ScCoSi (space group P4/nmm)
functional: PET-OMat-S (machine-learned potential)
compression modulus: 122 GPa

Ga₂AlBSb₄ (space group P4̄2m)
functional: PBEsol
compression modulus: 61 GPa

Ag₂ZnGeS₂Te₂ (space group Fmm2)
functional: PET-OMat-S (machine-learned potential)
compression modulus: 47 GPa

PdCuIn₄ (space group I422)
functional: PET-OMat-S (machine-learned potential)
compression modulus: 66 GPa

NaCaCdP (space group F4̄3m)
functional: PBEsol
compression modulus: 40 GPa

ZnCdAs₂O₇ (space group Cc)
functional: PBEsol
compression modulus: 95 GPa

SrPbSe2 (space group R-3m)
functional: PBEsol
compression modulus: 49 GPa

TaNbPd10 (space group C2/m)
functional: PBEsol
compression modulus: 215 GPa

FrLiZnTeSe (space group C2221)
functional: PET-MAD-S 1.6+D3(BJ) (machine-learned potential)
compression modulus: 25 GPa

Pd₂AuCu (space group P4/mmm)
functional: PBEsol
compression modulus: 189 GPa

ordered In₃AsSe₀.₅S₁.₅ (space group C2)
functional: PBEsol
compression modulus: 68 GPa

Sc₂ZrN₃ (space group Immm)
functional: PBEsol
compression modulus: 233 GPa

LaLu₂Cu (space group P4mm)
functional: SevenNet-l3i5 (machine-learned potential)
compression modulus: 48 GPa

Zn6TiO8 (space group Fm-3m)
functional: rigid-ion Morse (force field)
compression modulus: 154 GPa

CsRbAuCl (space group F4̄3m)
functional: PET-MAD-S 1.6+D3(BJ) (machine-learned potential)
compression modulus: 14 GPa

Cs2CaO2 (space group P-3m1)
functional: PET-OMat-S+D3(BJ) (machine-learned potential)
compression modulus: 23 GPa